Simulation summary

La4Ni3O10 (space group I4/mmm), (001) plane strained biaxially by +1.6%, remaining dimensions unchanged; PET-OMat-S (machine-learned potential); strain-induced change in total energy 6.800 meV/atom; half-trace of the in-plane stress tensor (compression negative) 5.269 GPa
GeO6Si2 (space group C222), biaxial ε_∥ = -0.8%, (001) plane; rigid-ion Morse (force field); mean atomic volume 15 A^3/atom
BaSb2 (space group P21/m), biaxial ε_∥ = -1.5%, (001) plane; DFT (r2SCAN); mean atomic volume 36 A^3/atom
LiAuGa2 (space group Fm-3m); DFT (r2SCAN); C44 38.56 GPa; isotropic Poisson ratio (VRH) 0.421
Al8Pd4Th (space group I4/mmm), constrained to the ThCu4Al8 lattice; DFT (r2SCAN); C33 367.4 GPa; C44 73.52 GPa; isotropic Poisson ratio (VRH) 0.282; longitudinal sound velocity v_l (polycrystalline) 6.408 km s⁻¹; polycrystalline transverse sound velocity 3.529 km s⁻¹; θ_D from the mean sound velocity 470.4 K
HfNZr (space group Cmmm), biaxial ε_∥ = -1.2%, (100) plane; DFT (PBE); a-axis length 7.598 angstrom; b 7.593 angstrom; lattice constant c 3.240 angstrom; theoretical density 10.08 g/cm^3; mean NN distance 2.243 angstrom; shortest Zr–neighbor distance in the first coordination shell 2.242 angstrom
MnFe2Pt2Pd7 (space group Pmm2), on the lattice of MnFe2Pt2Ni7; DFT (PBEsol); calculated band gap E_g 0.0 eV
BiSb5Te6 (space group P3m1), (0001) plane strained biaxially by +2.4%, remaining dimensions unchanged; PBE+D3(BJ); mean NN distance 3.065 angstrom; shortest Te–neighbor distance in the first coordination shell 3.042 angstrom; largest Te–ligand distance in the first coordination shell 3.482 angstrom
FeMn2Ni9 (space group Cmmm), biaxial ε_∥ = +2%, (001) plane; DFT (PBEsol); mean atomic volume 11 A^3/atom
Ca2O6TiZr (space group P4mm); revTPSS (remark: doubtful: it includes the strain energy of another functional's geometry); formation enthalpy -3.2 eV atom⁻¹
cubic O3W; DFT (PBEsol) (remark: doubtful); effective mass of electrons 0.23 m_e; vs lab value: O3W (P21/c): electron mass = 0.9 m_e (298 K, approximate value)
CNNb2 (space group Pm), biaxial ε_∥ = -3%, (100) plane; DFT (r2SCAN); mean atomic volume 11 A^3/atom
HfSiC2 (space group P63mc); DFT-LDA; hole effective mass (harmonic mean over directions) 1.044 m_e
ReSe9TeW (space group P3m1); DFT (PBE); density of states within about 0.4 eV of the Fermi energy 0.475 states/eV per atom
VTaSi4 (space group Amm2), on the lattice of TiTaSi4; DFT (PBEsol); density of states within about 0.2 eV of the Fermi energy 0.577 states/eV per atom
TaMoC2 (space group P4/mmm); DFT (r2SCAN); density of states within about 0.2 eV of the Fermi energy 0.446 states/eV per atom; mean Fermi velocity ⟨v_F⟩ 7.151 10⁵ m/s; isotropic shear modulus μ (Hill approximation) 195.5 GPa; polycrystalline Young's modulus (Hill) 492.3 GPa; C11 591.1 GPa; C12 263.0 GPa
ordered In0.75Al0.25P (space group Cm), -1.6% uniaxial strain parallel to [001]; vdW-DF-cx; strain-induced change in total energy 1.768 meV/atom; uniaxial normal stress (compression negative) -1.422 GPa
10H-CSi (space group P3m1), -1% uniaxial strain parallel to [1-100]; PBE0@PBE; calculated band gap E_g 3.4 eV; vs lab value: unstrained CSi (4H, P63mc): band gap = 3.26 eV (indirect)
Ge2HfO8Sn (space group I-4m2); DFT (r2SCAN) (remark: doubtful: it includes the strain energy of another functional's geometry); formation enthalpy -2.3 eV atom⁻¹
Hf2NbO8Zr (space group Pmm2), biaxial ε_∥ = -2.4%, (010) plane; MACE-MPA-0 (machine-learned potential); strain-induced change in total energy 11.77 meV/atom; half-trace of the in-plane stress tensor (compression negative) -7.168 GPa
MnSn2 (space group I4/mcm), -2.25% biaxial strain in the (100) plane, other dimensions held; PET-OMat-S (machine-learned potential); strain-induced change in total energy 13.66 meV/atom; half-trace of the in-plane stress tensor (compression negative) -5.147 GPa
CNTaZr (space group P4/mmm), +0.8% uniaxial strain parallel to [001]; SevenNet-l3i5 (machine-learned potential); strain-induced change in total energy 1.022 meV/atom; uniaxial normal stress (compression negative) 3.440 GPa
HfZr3O8 (space group Pmmm), on the lattice of HfTi3O8; DFT (r2SCAN); mean NN distance 1.985 angstrom; ⟨d_NN⟩ (Zr site, 6-fold coordination) 2.000 angstrom
BSb, sheet; PBEsol0; calculated direct band gap 1.092 eV
Ga2InO6Sc (space group R3), biaxial ε_∥ = +1.6%, (0001) plane; hybrid DFT (HSE06); calculated band gap E_g 4.0 eV
Cd3HgPd3Sn (space group Pm), (100) plane strained biaxially by +2%, remaining dimensions unchanged; SevenNet-l3i5 (machine-learned potential); strain-induced change in total energy 7.735 meV/atom; half-trace of the in-plane stress tensor (compression negative) 3.058 GPa
N2TiW (space group R-3m), under 1.5 GPa pressure; DFT (PBEsol); mean atomic volume 10 A^3/atom
Cu6GaSi (space group Pmm2); DFT (PBEsol); formation enthalpy -0.1 eV atom⁻¹
ordered Mg0.6Zn0.4O (space group R-3m), +3% uniaxial strain parallel to [0001]; DFT (PBE); average transverse strain -0.574 %
Al2GaMn2Si (space group P4mm); r2SCAN+rVV10 (remark: doubtful: it includes the strain energy of another functional's geometry); formation enthalpy -0.2 eV atom⁻¹
MoS6W2, nanosheet, in-plane uniaxial ε = +0.8%, ⊥ shortest lattice translation; DFT (PBEsol); strain-induced change in total energy 0.684 meV/atom; σ_2D (uniaxial, tensile positive) 1.121 N/m
ordered CdS0.5Se0.5 (space group P63mc); DFT (PBE); formation enthalpy -0.6 eV atom⁻¹